At the HSE06+D3(BJ) level, a 2D form of WZrPdSe6 (space group Cm, #8) (layer count 2) (remark: doubtful) shows a work function Φ of 5.72 eV.
At the r2SCAN level, the (100) face of Cu2CaP2 (space group P4/nmm, #129) (thickness t = 4.0 Å) shows a work function Φ of 4.08 eV.
At the PBEsol level, the (010) face of AlCuAg (space group P21/m, #11) (thickness t = 4.4 Å) shows a work function Φ of 4.71 eV.
According to PBEsol, the (110) surface of HfZr4Ag (space group P4/mmm) (8.8 Å film) has a work function Φ of 3.89 eV.
At the HSE06 level, the (100) face of Pt4Rh4V (space group I4/mmm, #139) (thickness t = 8.1 Å) shows a work function Φ of 4.44 eV.
According to HSE06+D3(BJ), a 2D form of Ta2MnS6 (space group C2/m, #12) (1 monolayer) has a work function Φ of 5.43 eV.
At the vdW-DF-C09 level, P substituting for S (site 2 of 4) in a sheet of TaMo3S4Se4 (1 in 12) (remark: doubtful) shows a work function Φ of 5.58 eV.
At the r2SCAN level, the (11-20) face of GaPdRu2Sc4 (space group R-3m, #166) (thickness t = 11.4 Å) shows a work function Φ of 3.85 eV.
According to PBEsol, the (0001) surface of CoAl3 (space group P63/mmc) (11.2 Å film) has a work function Φ of 3.73 eV.
According to PBEsol, a (010) thin film of PdRuO4 (thickness ≈ 10 Å, indexed as {110} in the underlying tetragonal cell, S substituted for the outermost O) has a work function Φ of 5.82 eV.
At the PBEsol level, the (100) face of MoV8 (space group I4/mmm, #139) (thickness t = 17.9 Å) shows a work function Φ of 3.87 eV.
According to HSE12s, the (11-20) face of Al3Cu2Ag3 (space group R3m, #160) (thickness t = 5.7 Å) has a work function Φ of 4.05 eV.